Calculated properties

Formula, Space group, Case, Method, Remark, Result
amorphous 2:1:2 indium-gallium-zinc oxide, -, "O atom (bonded to 2 In, 1 Ga and 1 Zn; 3.00 Å from the defect) at interstitial H (charge -1; as a hydroxyl; nearest metals Ga at 2.3 Å, In at 2.4 Å, Zn at 2.7 Å, In at 2.7 Å and Zn at 2.8 Å)", r2SCAN, "such values missed their lab check; a learned potential made the glass; it may ionize in a larger cell; metals trap two of the electrons, and in HSE06 such forms are almost never as stable as charge +1", ¹⁷O C_Q -1.91 MHz; EFG asymmetry parameter η 0.85
bare W(110) slab, -, "reaction Hf(MeCp)2Me(OMe) → C14H19HfO* + H* (by C-H scission; Hf(MeCp)2Me(OMe) = methoxo(methyl)bis(methylcyclopentadienyl)hafnium) at a full inhibitor layer of pyridine (bound by pyridine → C5H4N* + ½ H2; 4.7 per nm²), less one molecule per cell,, supercell area 1.48 nm², p_gas = 10 Pa", transition-state theory on optB88-vdW//r2SCAN+rVV10, "not checked against measurements; a product has no bond to the surface, and might desorb; assumes that the H is carried off; the reference layer relaxed to a lower form; with estimated vibrations", "base-10 logarithm of the per-site net rate in s⁻¹ at 150 °C, assuming no competing reactions -9.7; base-10 logarithm of the per-site net rate in s⁻¹ at 250 °C, assuming no competing reactions -8.7; base-10 logarithm of the per-site net rate in s⁻¹ at 350 °C, assuming no competing reactions -7.9"
clean (100) surface of TiN, -, "Al atom (bonded to 2 C and Cl, and to N of the surface) of intact adsorbed AlMe2Cl, coverage = 0.86/nm2", RPBE ΔSCF on r2SCAN+rVV10 geometries, not checked against measurements, "Al 2p3/2 binding energy shift relative to Al bonded to 2 C and Cl in gas-phase AlMe2Cl, with the work function of the adsorbate-free surface added -3.74 eV"
potassium–xenon neutral-atom pair in isolation, -, "b = 0 trajectory on the lowest electronic state found, as a function of relative translational energy", scalar-relativistic LDA, not checked against measurements, turning-point distance for a collision energy of 1000 eV 0.605 angstrom; turning-point distance for a collision energy of 3000 eV 0.4121 angstrom
the reaction IrCl(CO)3(g) + 1/2 SiH4(g) → Ir(s) + 1/2 SiCl2(g) + 3 CO(g) + H2(g), -, -, optB88-vdW//rev-vdW-DF2, "this method missed its lab check, putting depositions too far uphill", "reaction energy (electronic) 1.85 eV; free energy of reaction, ΔGr, at 200 °C and a partial pressure of 1 bar for each gas -0.27 eV; free energy of reaction, ΔGr, at 300 °C and a partial pressure of 1 bar for each gas -0.67 eV; free energy of reaction, ΔGr, at 400 °C and a partial pressure of 1 bar for each gas -1.06 eV"
gaseous SiH3(iBu)⁺, -, "doublet, cation of: isobutylsilane", ωB97X-D3(BJ), -, E_ZPE 3.919 eV
"aqueous conversion of [Ce(C10H12N2O8)(H2O)2]⁻ (distorted dodecahedral, doublet, ligand bound by 2 amine N and 4 carboxyl O) to [Ce(C10H12N2O8)(H2O)]⁻ (pentagonal bipyramidal, doublet, ligand bound by 2 amine N and 4 carboxyl O)", -, "balanced by liquid water; ligand, in any protonation state: ethylenediaminetetraacetate", ωB97M-V/SMD//B3LYP-D4 with no outer waters, not checked against measurements, change in standard Gibbs free energy at 25 °C 2.9 kJ/mol
gas-phase reaction AuMe(PMe3) → AuMe + PMe3, -, -, r2SCAN-D4//PBE0-D3(BJ), this method missed its lab check, DH_298 (bond dissociation enthalpy) 198.1 kJ/mol
the reaction Ti(CH2)Cl3* → TiCl3* + CH2* on Si-terminated C54-TiSi2(111), -, -, RPBE//rev-vdW-DF2, -, "ETS − EIS, with the adsorbed reactant as initial state 0.17 eV"
oxidation of the Si–H bond in the silicon cluster model Si(SiH3)2F–H by aqueous H2O2, -, "microsolvated by 3 additional H2O, c(etchant) = 1 mol/L, oxidation in multiple steps", DLPNO-CCSD(T)/CBS//B3LYP-D4 plus ωB97M-V/SMD solvation, this method missed its lab check, Gibbs free energy of the reactant complex relative to the separated reactants at 25 °C 29.2 kJ/mol; Gibbs free energy of the intermediate (adduct) relative to the separated reactants at 25 °C 55.8 kJ/mol; ΔG(isolated reactants → TS2) at 25 °C (H-O forms while Si-H and O-O break in TS2) 110.9 kJ/mol; Gibbs free energy of the product complex relative to the separated reactants at 25 °C -423.1 kJ/mol
an adlayer of iPr-amd on Co/Si-terminated CoSi2(110), -, "1.62 nm² cell, iPr-amd: N,N'-diisopropylacetamidinate", RPBE//rev-vdW-DF2, not checked against measurements, "Ē_f per adsorbate (θ = 0.6 nm⁻², zero of energy: CH4(g), NH3(g), H2(g)) 8.41 eV; Ē_f per adsorbate (θ = 1.2 nm⁻², zero of energy: CH4(g), NH3(g), H2(g)) 8.55 eV; Ē_f per adsorbate (θ = 1.9 nm⁻², zero of energy: CH4(g), NH3(g), H2(g)) 9.54 eV"
monoclinic ZnGaInO4, "P2/m, monoclinic", "complex of silicon at the gallium position and nitrogen at the oxygen position, Ga and Zn ordered in rows, charge +1, C1 symmetry, local vibrational mode: the 3rd highest of 4", r2SCAN, -, fraction of the mode's kinetic energy on one O atom 1.69 Å from the defect Si atom 0.34; fraction of the mode's kinetic energy localized on the defect's N atom 0.25; fraction of the mode's kinetic energy on one O atom 1.67 Å from the defect Si atom 0.24; fraction of the mode's kinetic energy on one O atom 1.64 Å from the defect Si atom 0.12; fraction of the mode's kinetic energy localized on the defect's Si atom 0.02
a free-standing (001) film of 6 cation layers cut from brookite (Pbca) TiO2, -, "indexed on a 9.2 × 5.4 × 5.1 Å cell, with 1 NH3 taken up on each face per 50 Å² cell", LDA on r2SCAN+rVV10 geometries, not checked against measurements, "surface energy (mean of both faces, relative to the crystal and free NH3 at 0 K) 0.85 J/m^2; energy of adsorption on the initially bare film, per NH3 (negative when energetically favoured) -1.488 eV"
transition state of the gas-phase ligand exchange Pt(acac)2 + SiH2Cl2 → Pt(acac)Cl + SiH2ClOC(CH3)(CHC(CH3)(O)), -, "singlet path, step 2 of 2; acac: acetylacetonate", ωB97X-D3(BJ), -, Pt–O separation for the bond that undergoes scission in the reaction 2.04 angstrom; bond order (Mayer) of the Pt–O bond broken on going from reactants to products 0.47; Si–Cl separation for the bond that undergoes scission in the reaction 2.46 angstrom; bond order (Mayer) of the Si–Cl bond broken on going from reactants to products 0.57; Pt–Cl distance (bond formed in the reaction) 2.32 angstrom; platinum-chlorine bond order from Mayer analysis for the bond that the reaction forms 0.60
tetragonal HfSiO4, "I41/amd, tetragonal", "silicon on the hafnium site, charge 0, Cs symmetry, local vibrational mode: the 4th highest of 4, mostly of atoms other than the defect's Si, in a phonon gap", r2SCAN, the structure may be metastable in r2SCAN; may lie within the host's longitudinal optical band, fraction of the mode's kinetic energy on one O atom 1.74 Å from the defect Si atom 0.53; proportion of the vibrational mode's kinetic energy localised on one silicon atom 2.55 Å from the defect's silicon 0.12; fraction of the mode's kinetic energy on one O atom 1.89 Å from the defect Si atom 0.09; fraction of the mode's kinetic energy localized on the defect's Si atom 0.04; kinetic energy distribution (KED) fraction for the more strongly contributing of 2 O atoms located 1.79 Å from the defect Si 0.02; KE(O)/KE(mode) for O at 1.79 Å from defect Si (lower ratio of 2 such atoms) 0.02
the reaction PH2* → PH* + H* on Al/Rh-terminated RhAl(110), -, -, RPBE//rev-vdW-DF2, not checked against measurements, "surface reaction energy ΔE, each adsorbate in its own cell 0.10 eV"
β-Ga2O3, "C2/m, monoclinic", fluorine at an interstitial site, G0W0@r2SCAN + r2SCAN relaxation energies, a lower state may be missing; the guest may have taken a host atom's site; a charge may not be stable; an unsure finite-size correction; the carriers may be the host's own; the host's gap may be too narrow; the carriers probably lie mostly on the host's atoms; a doubtful quasiparticle; not converged with the cell's size; not checked against measurements, charge-state transition level (+2/+3) referenced to the VBM 0.89 eV
freestanding (110)-oriented monoclinic Hf0.5Zr0.5O2 (P21/c) thin film with a thickness of 7 cation layers, -, "alternating Hf and Zr planes, bare surfaces", r2SCAN+rVV10, not checked against measurements, ⟨M–O⟩ bond length of 2-coordinated O at the higher-vacuum-level termination 2.01 angstrom; average partial charge (Bader) of O with cation coordination number 2 at the higher-vacuum-level termination -1.25 e; ⟨M–O⟩ bond length of 3-coordinated O at the higher-vacuum-level termination 2.17 angstrom; average partial charge (Bader) of O with cation coordination number 3 at the higher-vacuum-level termination -1.34 e
"unsaturated bond on a Si atom bonded to three other Si atoms, close to the interface of HfSiO4 on Si(001)", -, "0.5 Å into the Si from interface 2, the lower (001) face of Si against HfSiO4, total charge +1, reaction: Si-H + H on an anion → bare Si + H2", r2SCAN, one path at one site in one model; the H2 is bound to the site; the end is hardly a minimum; the reactants have a lower arrangement; the same calculation in HSE06 missed its lab check, reaction energy ΔEr (EFS − EIS) 1.05 eV
CH2CHC(ads) → CHCHC(ads) + H(ads) on the Rh(211) surface, -, -, RPBE//rev-vdW-DF2, -, "ETS − EIS, with the adsorbed reactant as initial state 0.38 eV"
amorphous Si3N4 with 4.3 NH2 and 4.3 NH per nm², -, "reaction N-H* + Hf(NMe2)4 → N-Hf(NMe2)3* + HNMe2 (Hf(NMe2)4 = tetrakis(dimethylamido)hafnium) at a full inhibitor layer of butanoic acid (bound by nPrCOOH + NH2* → C4H7O2* + NH3; 4.3 per nm²), 1.16 nm² cell, gas at 10 Pa", transition-state theory on optB88-vdW//r2SCAN+rVV10, "not checked against measurements; from a constrained structure, not a true saddle; its edge-sharing tetrahedra may be unusually reactive; one patch of a glass that a learned potential made; the final products' energy is unknown; the slab has a lower form; with estimated vibrations", "base-10 logarithm of the per-site net rate in s⁻¹ at 150 °C, assuming no competing reactions -56.4; base-10 logarithm of the per-site net rate in s⁻¹ at 250 °C, assuming no competing reactions -46.9; base-10 logarithm of the per-site net rate in s⁻¹ at 350 °C, assuming no competing reactions -40.4"
"a 2-atom Rh cluster on fluorinated α-Al2O3(0001), with 15.3 bridging F per nm²", -, "lowest form found, unreacted with the surface", PBEsol, the same calculation in r2SCAN+rVV10 missed its lab check, "cluster binding energy per atom vs. separated adatoms on the surface (positive = bound) 1.96 eV; energy to remove one atom from the cluster as an isolated adatom 3.93 eV; energy per atom relative to the bulk metal 4.70 eV; per-atom atomisation energy of the adsorbed cluster into gas-phase atoms, leaving the clean slab 1.98 eV"
Si, Fd-3m, "C on Si's site at the Lomer edge dislocation, Burgers vector 1/2⟨110⟩, line along ⟨110⟩, glide plane (001), core structure: 5/7 ring, one defect per 15.4 Å of line", r2SCAN, this method missed its lab check; the crystal between the cell's cores is strongly sheared, "Eb to the dislocation (Eb > 0 attractive), EF − E_VBM = 0.21 eV 1.87 eV; Eb to the dislocation (Eb > 0 attractive), EF − E_VBM = 0.54 eV 1.87 eV"
monoclinic HfO2, "P21/c, monoclinic", "complex of hydrogen at an interstitial site and carbon at the oxygen position, 3-fold Hf-coordinated O site, mean distance 2.08 Å, total magnetic moment 0 μB for q = +1 and 1 μB for q = 0", HISS + one-dimensional multiphonon theory with HSE06 coupling, "it has rearranged away from the named sites; a lower electronic state was found; one charge is never the lowest (negative U); the carrier changes its orbital on the way; one vibration describes it poorly; from an extrapolated curve; other routes probably dominate; near or past the s-wave limit, so it only shows fast capture; such values missed their lab check badly, and real capture can be far faster", electron capture cross section by direct multiphonon emission at room temperature for the defect in charge state +1 3.7e-15 cm²
gaseous ZrCl4(SMe2)⁺, -, "doublet, in loosely held pieces, cation of: tetrachloro(dimethyl sulfide)zirconium", ωB97X-D3(BJ), -, net atomic charge of zirconium in the Hirshfeld scheme 0.66 e; Hirshfeld q_min(Cl) -0.14 e; maximum Cl partial atomic charge (Hirshfeld) -0.10 e; integrated spin density on the Zr atom (Hirshfeld partitioning) 0.01; lowest Hirshfeld spin population among the chlorine atoms 0.00; most positive spin population of an individual chlorine atom from Hirshfeld analysis 0.10
the reaction Zn(C2H5)2F* → Zn(C2H5)2* + F* on Mo(110), -, -, harmonic transition-state theory on optB88-vdW//rev-vdW-DF2, the same calculation in rev-vdW-DF2 missed its lab check on barriers; the path may not begin at the reactant's pose; no saddle was found on the path, "300 °C reverse rate constant per site at unit coverages, log10(k/s⁻¹) 11.2"
zinc-blende CdS, F-43m, Fe on Cd's site, DD-RSH-CAM, this method missed its lab check on levels, ZPL of the conduction-band-to-defect transition (initial charge state +1) 1.54 eV; reorganization energy for electron capture by the q = +1 defect 0.44 eV; avg. phonon energy (e⁻ capture at q = +1) 34 meV; lower bound on the Huang–Rhys factor S for electron capture in charge state +1 13.2; classical nonradiative multiphonon (NMP) barrier for electron capture in charge state +1 0.68 eV; vertical emission energy for radiative electron capture by the +1 state 1.10 eV
amorphous 5:1:6 indium-gallium-zinc oxide, -, "Ga atom (bonded to 4 O; to 5 O without the defect; 2.05 Å from the defect) at an O vacancy (charge +2; the missing O was bonded to 1 In, 1 Ga and 2 Zn; nearest metals Zn at 2.0 Å, Ga at 2.1 Å, In at 2.3 Å, Zn at 2.8 Å and Zn at 3.0 Å)", LAK on r2SCAN geometries, such values missed their lab check; a learned potential made the glass, gallium-71 quadrupolar coupling C_Q 27.1 MHz
cubic Al, "Fm-3m, cubic", "exchange of a solute Ga atom with a neighboring Al vacancy, jump vector (0, 0.5, 0.5) in fractional coordinates, jump length 2.83 Å", LAK + a wind-force scattering model, the same calculation in r2SCAN missed its lab check, "electromigration wind-force coefficient K, Z*_wind × ρ, with j parallel to the jump vector (negative = force in the direction of electron flow) -128 μΩ cm"
dissociative electron capture by gaseous CF3I to give CF2I⁻ and atomic fluorine, -, -, ωB97M-V//ωB97X-D3(BJ), not checked against measurements, thermochemical reaction threshold ΔE(0 K) 2.62 eV
tetragonal MoSi2, "I4/mmm, tetragonal", "Ge_Si at the (110) stacking fault, 1/4[1-11] translation across the fault plane", r2SCAN, -, "Bader charge on Ge at the site closest to the fault plane -0.20 e; nearest-neighbour distance of Ge at the site closest to the fault plane 2.595 angstrom; Q_Bader(Ge), far from the fault -0.20 e; distance between Ge and its closest neighboring atom, far from the fault 2.609 angstrom; ΔV_rel at a site remote from the fault plane 2.4 Å^3"
V_O in amorphous Ga-Zn-O (Ga:Zn = 1:2 at. ratio), -, realization no. 6 of the 156-atom cell, HSE06 (relaxed in HSE06) + transition-state theory with r2SCAN prefactors, a learned potential made the glass; not checked against measurements, "activation energy of the defect's diffusivity at charge +2, 100 to 400 °C 1.09 eV; log10 of the pre-exponential factor of the diffusion coefficient in cm²/s, q = +2, from 100 to 400 °C -1.5"